Computed values

PBEsol+D3(BJ) gives InGaSb2 (P3m1) (remark: doubtful) a modulus of rigidity (Hill average) of 23.50 GPa, a Young's modulus (Voigt–Reuss–Hill average) of 61.12 GPa, an elastic stiffness constant C11 of 83.54 GPa, an elastic stiffness constant C12 of 39.26 GPa, an elastic stiffness constant C13 of 27.46 GPa and an elastic stiffness constant C33 of 104.3 GPa.
PBEsol gives Zn6Te5Se (P31m) a V/N of 27.0 Å³/atom.
LDA gives Ga2AlB2N5 (Imm2) an electron effective mass of 0.46 mₑ.
WC+SOC gives TaMoC2 (P4/mmm) (on the lattice of ZrTaC2) a DOS near EF (about ±0.2 eV) of 0.525 states/eV per atom and an average vF of 6.162 10⁵ m/s.
PBEsol gives RuPd2NiSi2 (P3m1) an E_f of -0.47 eV atom⁻¹.
PET-OMAD-S (machine-learned potential) predicts that InAlTe2 (R-3m) has an E_f of -0.31 eV atom⁻¹.
LAK gives Ni3Al4 (C2/m) (remark: doubtful: it includes the strain energy of another functional's geometry) an E_f of -0.28 eV atom⁻¹.
SevenNet-0+D3(BJ) (machine-learned potential) gives Ga3Al3N2P4 (Cm) (+1.6% biaxial strain in the (010) plane, other dimensions held) a strain energy of 5.286 meV atom⁻¹ and a mean in-plane stress σ∥ (positive = tensile) of 2.971 GPa.
PBEsol predicts that a free-standing 2D crystal of calcium dichloride (-1.5% in-plane uniaxial strain perpendicular to the shortest lattice vector) has a mean distance to the closest neighbouring atom of 2.710 angstrom, a z_max − z_min of the atomic positions of 2.808 angstrom, a d_min(Cl–first shell) of 2.710 angstrom, a longest Cl–neighbour distance in the first coordination sphere of 2.723 angstrom and an in-plane transverse strain of 0.338 %.
SevenNet-0 (machine-learned potential) gives Sr3Hf2SnO9 (P-3m1) a V/N of 14.1 Å³/atom.
PBE predicts that full-Heusler FeCo2Si (+1% (001) biaxial strain, out-of-plane dimension fixed) has a net magnetization of 1.38 Bohr magnetons per atom. As measured, unstrained FeCo2Si (L2_1, Fm-3m) has a saturation moment per atom of 1.5 μB (5 K, bulk, prepared at 1000 C).
PBEsol gives Al3GaS6 (R3) a mass per unit volume of 3.293 g/cc, a mean distance to the closest neighbouring atom of 2.372 angstrom, a lattice parameter a of 6.050 angstrom, a c-axis lattice parameter of 16.37 angstrom and an average nearest-neighbor distance at the 4-coordinate S site of 2.421 angstrom.
PET-OMat-S (machine-learned potential) predicts that CuPdNiIn (F-43m) has a V/N of 14.6 Å³/atom.
PET-OMAD-S (machine-learned potential) predicts that Ta5NbSb2 (P-4m2) (under biaxial strain of +1% in the (001) plane) has a strain energy of 4.002 meV atom⁻¹ and a mean in-plane stress σ∥ (positive = tensile) of 3.561 GPa.
MACE-MPA-0+D3(BJ) (machine-learned potential) gives HfZrO3Se (Pmm2) a bulk modulus K of 91 GPa.
r²SCAN gives Mg2Cd2S3Se (Cmmm) a calculated Eg^dir of 0.532 eV.
MS2 gives CaMgTe2Se8 (I-4) a calculated electronic band gap of 0.00 eV.
PET-OMAD-S (machine-learned potential) gives a free-standing 2D crystal of plumbous bromide an average two-dimensional elastic modulus E2D of 12.51 N/m.
rSCAN gives LiCo6B4 (P-6m2) (lattice fixed to that of LiCo6P4) (remark: doubtful: a control may not isolate what it is meant to, or may not be quite as described) a DOS near EF (about ±0.4 eV) of 0.600 states/eV per atom.
MACE-MPA-0+D3(BJ) (machine-learned potential) predicts that Hg2ZnSTe2 (P3m1) has an elastic stiffness constant C44 of 8.97 GPa, a Voigt-Reuss-Hill Poisson ratio ν_VRH of 0.404, a polycrystalline longitudinal sound velocity of 2.750 km/s, a polycrystalline shear wave velocity of 1.102 km/s and a Debye characteristic temperature from elastic data of 119.7 K.
PBE predicts that W2MoGeSi5 (Cm) (-3% uniaxial strain along [010], other dimensions held) has a mean distance to the closest neighbouring atom of 2.580 angstrom, a d_min(Mo–first shell) of 2.574 angstrom and a longest Mo–neighbour distance in the first coordination sphere of 2.704 angstrom.
PBEsol predicts that Ta2TiSi6 (C222) (uniaxial [010] strain of -1%) has a V/N of 14.0 Å³/atom.
LDA predicts that Ge5SiN8 (I-4) has an electron effective mass of 0.26 mₑ.
SevenNet-0 (machine-learned potential) predicts that ScFe2 (Fd-3m) has an E_f of -0.36 eV atom⁻¹.